Calculated properties

DFT (PBEsol) run on InGa4As4Sb in Cm, No. 8 finished: shear modulus (VRH average) = 36.09 GPa, E_VRH = 90.59 GPa, isotropic Poisson ratio (VRH) = 0.255, Vickers hardness (empirical model) = 5.450 GPa, polycrystalline longitudinal elastic wave velocity v_l = 4.487 km/s, transverse sound velocity v_t of the polycrystalline aggregate = 2.573 km/s
HSE06 hybrid DFT run on Ca3Cu4Ga4 in I-42m, No. 121 finished: D(E) averaged from about 0.4 eV below to about 0.4 eV above E_F = 0.381 states/eV per atom
r2SCAN meta-GGA run on FeAl5 in I4/mcm, No. 140, neutral Al monovacancy (2-fold site), 24-atom cell finished: mean radial displacement of the defect's first coordination shell (positive outward) = 0.094 Å, maximum host-atom displacement Δr_max = 0.158 Å
HSE12s run on CaMgAuAl in C2/m, No. 12, (001)-oriented surface, 7.6 Å film finished: work function φ = 3.24 eV
HISS+SOC run on NaCa3Bi2H in Immm, No. 71, (100)-oriented surface, 9.2 Å film finished: electron affinity = 2.55 eV
HSE12s run on VPtSSe3 in Cm, No. 8, isolated sheet, 1 layer (remark: doubtful: this k-mesh is coarse for a metal) finished: electron affinity = 5.13 eV
HISS run on LaPdNiSb2 in P4/nmm, No. 129, neutral Ni monovacancy, 30-atom cell finished: D(E) averaged from about 0.4 eV below to about 0.4 eV above E_F = 0.335 states/eV per atom
OFR2 run on Mg5Pd4Sn in P4/mmm, No. 123 finished: D(E) averaged from about 0.4 eV below to about 0.4 eV above E_F = 0.307 states/eV per atom
vdW-DF-cx run on Cu3Au-type TaIr3 finished: D(E) averaged from about 0.4 eV below to about 0.4 eV above E_F = 0.424 states/eV per atom
HSE06 hybrid DFT run on UTcC2 in Pnma, No. 62 finished: calculated E_gap = 0.00 eV
HLE16 run on ZrGe3 in Cmcm, No. 63 finished: calculated E_gap = 0.00 eV
r2SCAN meta-GGA run on Au4AgZn2Al in R-3m, No. 166, neutral Al on the Ag site, 32-atom cell, from the pure elements finished: formation energy = -0.43 eV
HSE06 hybrid DFT run on Sn2PtS6, neutral Sn monovacancy in a sheet, 27-atom cell finished: electron affinity = 4.44 eV
HSE06 hybrid DFT run on Mg6CdZnO8 in Cmmm, No. 65, Sb-for-Mg substitution (site 2 of 2), 1 in 12 finished: substitutional energy = 8.05 eV
HSE06 hybrid DFT run on Mn2Sb2O7 in Fd-3m (remark: not the ground state) finished: calculated widest DOS gap near the Fermi level E_F = 1.417 eV, calculated energy separation between the highest filled and lowest empty states = 1.417 eV, largest local spin magnetic moment μ_spin = 4.507 μB
HSE06+D3(BJ) run on Ga8TeSe5S2 in P3m1, No. 156, neutral Se monovacancy (site 1 of 5), 48-atom cell, from the pure elements (remark: doubtful: it includes the strain energy of another functional's geometry) finished: formation energy = 3.40 eV
rVV10 run on Hf2Zr2TiSe10 in P3m1 (remark: doubtful: the average over energy may be far from the value at the Fermi level itself, and can even change the other way) finished: D(E) averaged from about 0.4 eV below to about 0.4 eV above E_F = 0.211 states/eV per atom
r2SCAN+SOC run on CaLa2Cu4Si4 in Immm, neutral La vacancy, 33-atom cell finished: D(E) averaged from about 0.4 eV below to about 0.4 eV above E_F = 0.447 states/eV per atom
r2SCAN meta-GGA run on Na2LaYSe4 in P2/m, No. 10, Sb-for-Se substitution (next to 1 La, 3 Na and 2 Y), 1 in 16 finished: cell spin magnetic moment = 1 μB, largest local spin magnetic moment μ_spin = 0.480 μB
vdW-DF-cx run on Mg4IrCu2, (0001)-oriented slab, about 14 Å thick (on the ordered crystal's own axes), with In for the outermost Mg finished: calculated E_gap = 0.00 eV
r2SCAN meta-GGA run on Fe5CoNi4, (110) film, about 8 Å thick ({310} on the underlying tetragonal axes) finished: D(E) averaged from about 0.2 eV below to about 0.2 eV above E_F = 0.764 states/eV per atom, spin polarization near E_F = -59.00 %, largest local spin magnetic moment μ_spin = 3.251 μB
HSE06 hybrid DFT run on Sr4GeTeI2 in P2/m, No. 10, neutral I monovacancy (site 1 of 2), 32-atom cell, from the pure elements (remark: doubtful: it includes the strain energy of another functional's geometry) finished: formation energy = 3.60 eV
r2SCAN meta-GGA run on B19 TiAu in Pmma, (100) surface, 4.6 Å film finished: calculated E_gap = 0.00 eV
DFT (PBEsol) run on RbO2F2 in C2/m, No. 12 finished: D(E) averaged from about 0.2 eV below to about 0.2 eV above E_F = 0.860 states/eV per atom